Calculated properties

## InAgTl2Sb2Te2Se4 (P-3m1, #164)
hybrid DFT (HSE06) results
calculated bandgap energy: 0.56 eV

## CuBe (P4/nmm)
DFT-PBEsol results
calculated bandgap energy: 0.00 eV